{"formula": "CH3CHI adsorbed on Ru(0001) precovered with 1.9 (EtCp) per nm²", "case": "1.59 nm² cell", "xc": "rev-vdW-DF2", "adsorbate net charge from Bader charge analysis [e]": -0.15, "ΔWF on adsorption [eV]": 0.10, "highest adsorbate normal-mode frequency (harmonic approximation) [1/cm]": 2997}
{"formula": "RhH(PF3)4 adsorbed on Rh(111) precovered with 5.7 NH per nm²", "case": "1.57 nm² cell", "xc": "rev-vdW-DF2", "remark": "an adsorbed state may be short-lived", "adsorbate net charge from Bader charge analysis [e]": -0.84, "ΔWF on adsorption [eV]": 1.12, "highest adsorbate normal-mode frequency (harmonic approximation) [1/cm]": 1285}